DFT results

GaAlB2P4 (Cm), (010) surface, 3.5 Å film | DFT-r2SCAN | ionization potential (IP) 5.9 eV
MnPdTe₄ (No. 12), (010) facet, t_film = 4.0 Å | DFT-PBEsol | magnetization M 0.5 μ_B/atom
Sc₃CoCu₂ (No. 65), (010) facet, t_film = 13.4 Å | HSE12s (remark: doubtful) | highest spin moment of any atom 1.759 μ_B
Mg₂HfIn (No. 123), Cd_In defect, 1 of 8 replaced | DFT-r2SCAN | DOS near EF (about ±0.4 eV) 0.438 states/eV per atom
Ti₃Bi (No. 223), v_Ti× defect, 32-atom simulation cell | SG4 | DOS near EF (about ±0.4 eV) 1.470 states/eV per atom
TlCl (No. 225) | TM | formation energy per atom -1.0 eV per atom [measured: TlCl (Pm-3m): formation enthalpy = -204.1 kJ/mol (298 K)]
LaSe₂ (No. 71) | PET-MAD-S 1.6 (machine-learned potential) | V/N 30 A^3/atom
B₄P₃As (No. 156), P_B× defect (site 1 of 4), 32-atom simulation cell, with respect to the elemental phases | vdW-DF-cx (remark: doubtful: it includes the strain energy of another functional's geometry) | energy of formation 3.5 eV
BaAl₄O₇ (No. 176) | DFT-PBEsol | arithmetic mean of the Voigt and Reuss shear moduli 87.98 GPa | E_Hill 222.9 GPa | single-crystal elastic constant C11 278.7 GPa | single-crystal elastic constant C12 121.4 GPa | single-crystal elastic constant C13 76.95 GPa | single-crystal elastic constant C33 325.1 GPa
V₃Ru₄Ni (No. 139), (100) facet, t_film = 4.2 Å | DFT-r2SCAN | DOS near EF (about ±0.2 eV) 1.336 states/eV per atom
MoRu₄Al₃ (No. 139), Ag_Ru defect, 1 of 16 replaced | DFT-HSE06 (remark: doubtful) | substitution energy E_sub 1.7 eV
Mn₂CoPtNi₈ (No. 10) | MACE-MPA-0 (machine-learned potential) | bulk modulus 192 GPa
Y3Sc7 (C2/m), (110) surface, 9.0 Å film | DFT-PBEsol | DOS near EF (about ±0.2 eV) 2.169 states/eV per atom
ZrIrAs (No. 189), (101̄0) facet, t_film = 5.7 Å | DFT-HSE06 (remark: doubtful: it includes the strain energy of another functional's geometry) | γ_surf 1.9 J m-2
InGaAlP₃ (No. 9), (010) facet, t_film = 11.9 Å | DFT-r2SCAN | calculated Eg (direct) 2.022 eV
Fe₃CoPtNi (No. 99), (110) facet, t_film = 7.5 Å | DFT-PBEsol | magnetization M 1.9 μ_B/atom